Simulation summary

* RuVCN (space group P63mc): r²SCAN computed Eg 0.00 eV
* W2SSe2Te (space group P3m1), P3m1 ordering, 5% unlike pairs: rev-vdW-DF2 formation enthalpy -0.48 eV/atom
* CaZnPI (space group R3m): PET-MAD-S 1.6+D3(BJ) (machine-learned potential) (remark: doubtful: it relaxed to a cell whose proportions differ from the given one's by over 8%) compression modulus 34 GPa
* Hf3Nb3C4 (space group P3m1): GGA-PBEsol cell volume per atom 13.9 Å3/atom